First-principles data

Within r2SCAN+U+rVV10, CoSnF4 (P2/c) is found to have a formation energy of -2.30 eV atom⁻¹.